First-principles data

initially bare Si(100), with buckled dimers (p(2×2)), then modified (added HCl: 0.8 per nm²), recoil ejection of H from the surface, kick along the outward normal to the H atom, which has 1 H-Si bond to the surface and lies 0.49 Å below the highest atom, 1.18 nm² cell at 0 K, one trajectory after a recoil of 3.683 eV by r2SCAN molecular dynamics => greatest force pulling the H back 2.93 eV/Å, rise of the H at the greatest force 0.53 Å, angle of its flight from the normal (as the H comes clear) 27 degrees, kinetic energy of its lateral motion (as the H comes clear) 0.05 eV, kinetic energy of the slab (as the H comes clear) 0.03 eV, largest displacement in the slab (as the H comes clear) 0.07 Å
hydroxylated monoclinic ZrO2(001), with 7.5 bridging OH per nm², recoil ejection of H from the surface, kick along the outward normal to the H atom, which has 1 H-O bond to the surface and is outermost, 1.07 nm² cell at 0 K, one trajectory after a recoil of 6.695 eV by r2SCAN molecular dynamics => greatest force pulling the H back 5.29 eV/Å, rise of the H at the greatest force 0.71 Å, angle of its flight from the normal (as the H comes clear) 55 degrees, kinetic energy of its lateral motion (as the H comes clear) 0.93 eV, kinetic energy of the slab (as the H comes clear) 0.10 eV, largest displacement in the slab (as the H comes clear) 0.19 Å